First-principles data

At the PBEsol+U level, LiNiO₆I (P312) shows a lowest optical phonon at the zone centre (negative if imaginary) of 185.5 cm⁻¹.
At the PET-MAD-S 1.6 (machine-learned potential) level, Ba₄RhAg₃ (R3̄m) shows a lowest optical phonon at the zone centre (negative if imaginary) of 40.67 cm⁻¹.
At the MACE-MPA-0 (machine-learned potential) level, Ta7V (Pmmm) shows a lowest optical phonon at the zone centre (negative if imaginary) of 57.09 cm⁻¹.
At the PET-OMAD-S+D3(BJ) (machine-learned potential) level, MgHgBeS3 (P3m1) shows a lowest optical phonon at the zone centre (negative if imaginary) of 35.86 cm⁻¹.
According to PET-OMAD-S (machine-learned potential), Ga7PAs2Sb4 (R3m) has a lowest optical phonon at the zone centre (negative if imaginary) of 27.23 cm⁻¹.
At the PET-OMat-S (machine-learned potential) level, Hf₂TiRuO₈ (C2/m) shows a lowest optical phonon at the zone centre (negative if imaginary) of -49.30 cm⁻¹.
At the GGA-PBEsol level, HfMgTi₂Sb₂ (I4mm) shows a lowest optical phonon at the zone centre (negative if imaginary) of 72.50 cm⁻¹.
According to PET-OMAD-S (machine-learned potential), Cd₂Hg₂Te₃S (P1) has a lowest optical phonon at the zone centre (negative if imaginary) of 19.45 cm⁻¹.
According to GGA-PBEsol, Pt₃IrGe₄ (C2/m) has a lowest optical phonon at the zone centre (negative if imaginary) of 44.75 cm⁻¹.
According to BEEF-vdW, ScTiRuIn (P4mm) has a lowest optical phonon at the zone centre (negative if imaginary) of 101.7 cm⁻¹.
According to PET-OMat-S (machine-learned potential), Nb2WMo (P4/mmm) has a lowest optical phonon at the zone centre (negative if imaginary) of 121.8 cm⁻¹.
According to GGA-PBEsol, RuIrCo₄ (C2/m) has a lowest optical phonon at the zone centre (negative if imaginary) of -99.06 cm⁻¹.
According to PET-OMat-S (machine-learned potential), Ti₄V₅ (I4/mmm) has a lowest optical phonon at the zone centre (negative if imaginary) of 40.15 cm⁻¹.
According to EAM (force field), Co₃Fe (P6₃/mmc) has a lowest optical phonon at the zone centre (negative if imaginary) of 108.9 cm⁻¹.
According to LDA, Co₄Al₃Si (P4/mmm) has a lowest optical phonon at the zone centre (negative if imaginary) of 129.6 cm⁻¹.
At the PET-OMat-S (machine-learned potential) level, Li₃Y₃AgCuZn (P6̄) shows a lowest optical phonon at the zone centre (negative if imaginary) of 69.23 cm⁻¹.
At the MACE-MPA-0 (machine-learned potential) level, PbH₄O₂Br₂ (C2/m) (remark: doubtful: it relaxed to a cell whose proportions differ from the given one's by over 8%) shows a lowest optical phonon at the zone centre (negative if imaginary) of 20.92 cm⁻¹.
According to WC, Na₂SnBr₄ (Cmmm) has a lowest optical phonon at the zone centre (negative if imaginary) of 41.90 cm⁻¹.
At the SevenNet-l3i5 (machine-learned potential) level, ScMnGe (P4/nmm) shows a lowest optical phonon at the zone centre (negative if imaginary) of 86.50 cm⁻¹.
At the PET-OMat-S (machine-learned potential) level, Mo₂Re₂FeCoGa₂ (P4̄m2) shows a lowest optical phonon at the zone centre (negative if imaginary) of 79.39 cm⁻¹.
At the MACE-MPA-0 (machine-learned potential) level, LuZnPO (R3̄m) shows a lowest optical phonon at the zone centre (negative if imaginary) of 73.81 cm⁻¹.
At the GGA-PBEsol level, Cd₂Zn₃Te₅ (I4̄m2) shows a lowest optical phonon at the zone centre (negative if imaginary) of 33.43 cm⁻¹.
According to MACE-MPA-0 (machine-learned potential), Ca₂IrAlO₆ (C2/m) has a lowest optical phonon at the zone centre (negative if imaginary) of 86.43 cm⁻¹.
At the PET-MAD-S 1.6+D3(BJ) (machine-learned potential) level, C₂₂H₁₄N₂ (P2₁/c) shows a lowest optical phonon at the zone centre (negative if imaginary) of 35.32 cm⁻¹.
At the LDA level, MnWC₂ (P6₃/mmc) shows a lowest optical phonon at the zone centre (negative if imaginary) of 123.6 cm⁻¹.
According to GGA-PBEsol, Rb2NaNbO4 (I-42m) has a lowest optical phonon at the zone centre (negative if imaginary) of 65.93 cm⁻¹.
At the SevenNet-0 (machine-learned potential) level, NbPt₆Zn (P4/mmm) shows a lowest optical phonon at the zone centre (negative if imaginary) of 62.63 cm⁻¹.
At the HSE06 level, V3Nb2Al (P4/mmm) shows a lowest optical phonon at the zone centre (negative if imaginary) of 85.65 cm⁻¹.
According to PET-MAD-S 1.6 (machine-learned potential), Hf₂PdZn (Fm3̄m) has a lowest optical phonon at the zone centre (negative if imaginary) of 54.09 cm⁻¹.
At the PET-OMat-S (machine-learned potential) level, CaIrFeGe₂ (I4̄m2) shows a lowest optical phonon at the zone centre (negative if imaginary) of 106.5 cm⁻¹.
At the MACE-MPA-0+D3(BJ) (machine-learned potential) level, BaSb₂Nb₂O₉ (I4/mmm) shows a lowest optical phonon at the zone centre (negative if imaginary) of -118.0 cm⁻¹.
At the MACE-MPA-0 (machine-learned potential) level, Pb₄TiRuO₈ (Cmmm) shows a lowest optical phonon at the zone centre (negative if imaginary) of -78.58 cm⁻¹.